Simulation summary

Calculations on Zr2SnBaO6 (P4/mmm) with GGA-PBE yield a crystal density of 5.966 g/cm³, a mean nearest-neighbor separation of 2.269 angstrom, an a-axis length of 4.207 angstrom, a c of 8.406 angstrom and a mean Ba-site bond distance (CN = 12) of 2.984 angstrom.